formula	space group	system	method	remark	result
BaGaP2O8	C2/m, #12	-	HSE06	-	density of states within about 0.4 eV of the Fermi level 0.432 states/eV per atom
Ti4PtZn	-	(101) film, about 9 Å thick, with Hf for the outermost Ti	HSE03	-	computed band gap 0.00 eV
RhZnSn	F-43m	(110) surface, 8.6 Å film	HISS	-	density of states within about 0.2 eV of the Fermi level 0.400 states/eV per atom
Hf4C3Sb	P63/mmc, #194	phosphorus-on-carbon substitution (PC) (site 1 of 2), 1 in 18	HSE06	doubtful	density of states within about 0.4 eV of the Fermi level 0.315 states/eV per atom
6R-tantalum diselenide	-	hafnium-on-tantalum substitution (HfTa) (site 2 of 2), 12.5% Hf	rVV10	doubtful: the cells may differ in a second way, such as a distortion that only some of them made, so their differences needn't come from the stated change	density of states within about 0.4 eV of the Fermi level 0.536 states/eV per atom
GaSF	P3m1, #156	-	HSE06+BSE	-	refractive index at 589 nm with excitons 2.217
NiAs-type aluminum arsenide	-	-	r2SCAN	-	lattice constant a 3.756 Å; lattice constant c 5.914 Å
Sn5Ge7	P3	Mn substituting for Sn (next to 1 Ge and 3 Sn), 1 in 15	HSE06	-	density of states within about 0.4 eV of the Fermi level 0.134 states/eV per atom; spin polarisation near the Fermi level 5.98 %; net spin moment of the cell 4.142 μB; largest spin moment on one atom 4.312 μB
Hf3TaS2Se6	P2/m	-	rVV10	-	volume 24.2 Å³ per atom
TiMoAl4	-	(001) film, about 12 Å thick ({001} on the underlying tetragonal axes)	LDA	-	net magnetic moment 0.00 μB per atom
EuZn2Sn2	P4/nmm	neutral Sn vacancy (5-fold site), 30-atom cell, from the pure elements	r2SCAN	doubtful	formation energy 0.86 eV
Sc2PtPdGa4	-	(010) film, about 8 Å thick (on the ordered crystal's own axes), with Al for the outermost Ga	r2SCAN	-	computed band gap 0.00 eV
(100)-oriented ordered Ge0.25Si0.75 surface	P-4m2, #115	13.6 Å film, hydrogen-capped	PBEsol	-	ionization potential 4.50 eV
Ta7BiGa4C4	Cm, #8	close pair	TM	-	density of states within about 0.4 eV of the Fermi level 0.349 states/eV per atom
ZrInN2	P4/nmm, #129	-	PET-MAD-S 1.6 (machine-learned potential)	-	volume 12.5 Å³ per atom
(110)-oriented Nb2CrMn surface	Fm-3m, #225	10.8 Å film	r2SCAN+rVV10	doubtful: it includes the strain energy of another functional's geometry	surface energy 2.42 J/m²
Zr3Co8Ni	Cm, #8	neutral vacant cobalt site (VCo) (site 2 of 4), 36-atom cell, from the pure elements	HSE06	doubtful: it includes the strain energy of another functional's geometry	formation energy 1.84 eV
La7In	Fm-3m, #225	neutral vacant lanthanum site (VLa) (next to 2 In and 10 La), 32-atom cell, La-rich	mBEEF	doubtful: it includes the strain energy of another functional's geometry	formation energy 1.35 eV
Ba2Sr2Au4AsP3	C2, #5	-	PBEsol	doubtful: it relaxed to a cell whose proportions differ from the given one's by over 8%	volume 24.1 Å³ per atom
(10-11)-oriented HgBi2 surface	P-3m1, #164	9.4 Å film	PBEsol	-	density of states within about 0.2 eV of the Fermi level 0.260 states/eV per atom
La2Zn2Al3	P21/m, #11	neutral vacant zinc site (VZn), 28-atom cell	r2SCAN+SOC	-	density of states within about 0.4 eV of the Fermi level 0.630 states/eV per atom
CuFeI4	C2, #5	ruthenium-on-iron substitution (RuFe), 1 in 6	PBEsol	doubtful: a missing or small moment may come from starting with too little spin, or none	net spin moment of the cell 4 μB
technetium trichloride	C2/m, #12	neutral chlorine-on-technetium antisite (ClTc), 32-atom cell	rev-vdW-DF2	-	density of states within about 0.4 eV of the Fermi level 0.700 states/eV per atom
(100)-oriented Na3LiWO5 surface	P-1, #2	10.4 Å film	GAM	doubtful: it includes the strain energy of another functional's geometry	surface energy 0.85 J/m²
(100)-oriented Au3AgSn2 surface	Cmcm, #63	12.0 Å film	PBEsol	doubtful: the cells may differ in a second way, such as a distortion that only some of them made, so their differences needn't come from the stated change	surface energy 0.55 J/m²
Ba2ZnO3	C2/c, #15	scandium-on-barium substitution (ScBa) (site 2 of 2), 1 in 8	rVV10	-	computed widest gap near the Fermi level 2.615 eV; computed gap between filled and empty levels 0.000 eV
(100)-oriented Fe6Ga2Al surface	C2/m, #12	5.9 Å film	r2SCAN+rVV10	-	net magnetic moment 1.77 μB per atom
Sc4GaGeC2	P-6m2	-	PBEsol	-	volume 16.5 Å³ per atom
epsilon-FeSi	P213	Ag substituting for Fe, 1 in 32	r2SCAN+rVV10	doubtful: the moment doesn't fit the electron count, so bands are partly filled on this k-mesh	net spin moment of the cell 30.82 μB; largest spin moment on one atom 1.772 μB
Mg2GaSbN4	Pmn21, #31	indium-on-magnesium substitution (InMg), 1 in 8	EV93	-	computed widest gap near the Fermi level 1.405 eV; computed gap between filled and empty levels 0.000 eV
NbSe2Cl2	P-1, #2	sheet, 2 layers	rev-vdW-DF2	-	electron affinity 4.25 eV
Ba2PoMnO6	Fm-3m	-	r2SCAN+rVV10	not the ground state; doubtful: it includes the strain energy of another functional's geometry	formation energy -2.35 eV per atom